Simulation summary

Formula; Symmetry; Method; Result
Br₆In₅K; C2/m; r2SCAN+SOC; "valence spin splitting 0.00 meV; valence spin splitting coefficient α 0.00 eV Å; conduction spin splitting 0.00 meV; conduction spin splitting coefficient α 0.00 eV Å"
CuScSe₃Sn; Cmcm; r2SCAN+SOC; "valence spin splitting 0.00 meV; valence spin splitting coefficient α 0.00 eV Å; conduction spin splitting 0.00 meV; conduction spin splitting coefficient α 0.00 eV Å"
BaCu₂F₈; C2; r2SCAN+SOC; "valence spin splitting 4 meV; conduction spin splitting 5 meV"
C13H16N6O; P-1; r2SCAN+SOC; "valence spin splitting 0.00 meV; valence spin splitting coefficient α 0.00 eV Å; conduction spin splitting 0.00 meV; conduction spin splitting coefficient α 0.00 eV Å"